First-principles data

orthorhombic Pb2CdSSe2 in Imm2; PET-MAD-S 1.6 (machine-learned potential); lowest zone-centre optic mode frequency (negative when imaginary): 15.55 cm⁻¹
tetragonal MgHfSb in P4/nmm; PET-OMAD-S (machine-learned potential); lowest zone-centre optic mode frequency (negative when imaginary): 91.14 cm⁻¹
cubic K3SeO4H in P-43m; DFT (r2SCAN); lowest zone-centre optic mode frequency (negative when imaginary): 63.27 cm⁻¹; average high-frequency dielectric constant: 2.397; static refractive index n(0) averaged over directions: 1.548; refractive index difference n_e − n_o: 0.000
tetragonal Mn2FeGa in P4/mmm; HISS (remark: doubtful: it relaxed to a cell whose proportions differ from the given one's by over 8%); lowest zone-centre optic mode frequency (negative when imaginary): 153.7 cm⁻¹
cubic Cs2SrFeO6 in Fm-3m; PET-OMat-S (machine-learned potential) (remark: not the ground state); lowest zone-centre optic mode frequency (negative when imaginary): 84.25 cm⁻¹
cubic Mg3Ca in Pm-3m; PET-OMat-S (machine-learned potential); lowest zone-centre optic mode frequency (negative when imaginary): 139.6 cm⁻¹
trigonal Fe2Zn3 in P-3m1; PET-OMat-S (machine-learned potential); lowest zone-centre optic mode frequency (negative when imaginary): 50.22 cm⁻¹
orthorhombic K2CaH3F in Immm, (001) biaxial strain, ε = +1%; DFT-PBEsol; lowest zone-centre optic mode frequency (negative when imaginary): 62.36 cm⁻¹
trigonal Pd9InSb2 in P-3m1, fixed Ni9InSb2 cell; MACE-MPA-0 (machine-learned potential); lowest zone-centre optic mode frequency (negative when imaginary): 109.8 cm⁻¹
cubic NbAl in Fd-3m; DFT (LDA); lowest zone-centre optic mode frequency (negative when imaginary): 193.4 cm⁻¹
orthorhombic AgAl5 in Pmmm; PET-OMat-S (machine-learned potential); lowest zone-centre optic mode frequency (negative when imaginary): 73.35 cm⁻¹
orthorhombic GaAl3P3Sb in Amm2; PET-OMat-S (machine-learned potential); lowest zone-centre optic mode frequency (negative when imaginary): 48.42 cm⁻¹
paramontroseite vanadium(IV) oxide, (010) biaxial strain, ε = +2.4%; DFT-PBEsol; lowest zone-centre optic mode frequency (negative when imaginary): 58.38 cm⁻¹
tetragonal Ba2Zn2BiSbF2 in P4mm; DFT (r2SCAN); lowest zone-centre optic mode frequency (negative when imaginary): 27.78 cm⁻¹
δ-Al3Ni2, uniaxial strain ε = -2% along [11-20]; MEAM (force field); lowest zone-centre optic mode frequency (negative when imaginary): 202.2 cm⁻¹
ZrAgIn2 in P4/mmm; DFT-PBEsol; lowest zone-centre optic mode frequency (negative when imaginary): 89.13 cm⁻¹; phonon-limited basal-plane resistivity at 300 K: 16.80 uOhm cm; ρ_ph(300 K) along c: 11.51 uOhm cm; electron-phonon coupling strength λ: 0.216; electron mean free path at 300 K: 13.04 nm
tetragonal AgHg2GaTe4 in I-42m; PET-OMAD-S+D3(BJ) (machine-learned potential); lowest zone-centre optic mode frequency (negative when imaginary): 16.56 cm⁻¹
orthorhombic Ti2AgAl3 in Cmmm, (010) biaxial strain, ε = +1.5%; hybrid DFT (HSE06); lowest zone-centre optic mode frequency (negative when imaginary): 110.2 cm⁻¹
monoclinic K3Sc3Se2STe3 in Cm, uniaxial strain ε = +0.8% along [100]; DFT (r2SCAN); lowest zone-centre optic mode frequency (negative when imaginary): 85.49 cm⁻¹; average high-frequency dielectric constant: 6.565; static refractive index n(0) averaged over directions: 2.562
trigonal ZrSnSSe3 in P3m1; DFT (LDA); lowest zone-centre optic mode frequency (negative when imaginary): 24.11 cm⁻¹
monoclinic copper germanium selenide (Cu2GeSe3) in Cc; DFT (r2SCAN); lowest zone-centre optic mode frequency (negative when imaginary): 51.25 cm⁻¹
tetragonal ZrAg2In4 in P4/mmm; PET-MAD-S 1.6 (machine-learned potential); lowest zone-centre optic mode frequency (negative when imaginary): 55.43 cm⁻¹
tetragonal MoRh2Al3 in P4/mmm; PET-MAD-S 1.6 (machine-learned potential); lowest zone-centre optic mode frequency (negative when imaginary): 113.4 cm⁻¹
CrB-type yttrium monosilicide, uniaxial strain ε = -1.5% along [010]; hybrid DFT (HSE06); lowest zone-centre optic mode frequency (negative when imaginary): 157.4 cm⁻¹
orthorhombic cobalt monosilicide (CoSi) in Pnma, (001) biaxial strain, ε = +1.2%; hybrid DFT (HSE06); lowest zone-centre optic mode frequency (negative when imaginary): -103.3 cm⁻¹
NiCu4 in I4/m, -1.2% biaxial strain in the (001) plane; hybrid DFT (HSE06); lowest zone-centre optic mode frequency (negative when imaginary): 158.3 cm⁻¹
trigonal In3Al3NP5 in P3m1, +1.5% [1-100] uniaxial strain, lateral dimensions fixed; DFT-PBEsol; lowest zone-centre optic mode frequency (negative when imaginary): 37.41 cm⁻¹
BaZnMgTe3 in Cmcm; DFT-PBEsol; lowest zone-centre optic mode frequency (negative when imaginary): -45.54 cm⁻¹
tetragonal carbon dioxide (CO2) in P4_2/mnm, under 6 GPa pressure; rVV10; lowest zone-centre optic mode frequency (negative when imaginary): 157.3 cm⁻¹
orthorhombic Li2CaGeSe2S2 in Fmm2; hybrid DFT (HSE06); lowest zone-centre optic mode frequency (negative when imaginary): 90.27 cm⁻¹
tetragonal Ba4Hf3O10 in I4/mmm; hybrid DFT (HSE06); lowest zone-centre optic mode frequency (negative when imaginary): 52.39 cm⁻¹
monoclinic Mg2Sc2MoWO8 in C2/m, +1.5% [010] uniaxial strain, lateral dimensions fixed; hybrid DFT (HSE06) (remark: not the ground state); lowest zone-centre optic mode frequency (negative when imaginary): -209.1 cm⁻¹